First-principles data

α-cristobalite SiO2(101) with 4.9 single silanols per nm², O atom (in C10H10O3Y; bonded to 2 O) of the adsorbed product of the step O-Y(C5H5)2* + O3 → O-Y(C5H5)(C5H5O3)* (earlier: YCp3 binds at O-H and loses Cp as CpH), coverage 0.61 per nm² by HSE06 ΔSCF on r²SCAN+rVV10 geometries (remark: its lab check passed, but had no case like this; the product may have lower forms; less sure, as electrons probably drifted into a level that the hole pulls down) => O 1s core-level binding energy (CLBE, from the surface's pre-adsorption vacuum level, aligned to one measured peak) 540.13 eV, XPS chemical shift of O 1s from the substrate component 2.18 eV
pristine monoclinic HfO2(001), surface O atom (bonded to 3 Hf; 2.7 Å below the adsorbate-free surface's top heavy atom) beside intact adsorbed Cl2, θ = 0.95 nm⁻² by HSE06 ΔSCF on r²SCAN+rVV10 geometries (remark: its lab check passed, but had no case like this; the surface is metastable, as it has a lower form; partly dissociated, with a bond stretched by over 18%; at best metastable, as a reacted form is lower; a bond of the surface opens) => O 1s core-level binding energy (CLBE, from the surface's pre-adsorption vacuum level, aligned to one measured peak) 535.67 eV, XPS chemical shift of O 1s from the substrate component -0.38 eV